* ZnCs₂I₃Cl (Immm): GGA-PBEsol bulk elastic modulus 14 GPa
* half-Heusler ScPtSb (F-43m): GGA-PBEsol bulk elastic modulus 126 GPa
* HfSc₂ZnO₆ (R-3): MACE-MPA-0 (machine-learned potential) bulk elastic modulus 113 GPa
* Ag2ZnSiSe3S (Pmn21): GGA-PBEsol bulk elastic modulus 62 GPa